Computed values

We ran DFT (r2SCAN) on Mn occupying an Al site at the coincidence-site-lattice Σ7 (321)[-111] symmetric tilt boundary in CsCl-type NiAl (substituting for Al 0.5 Å from the boundary plane, one solute atom per 0.92 nm²) (remark: not checked against measurements) and found that its energy change on moving the solute from a substitutional site in bulk NiAl to the segregation site is -0.12 eV.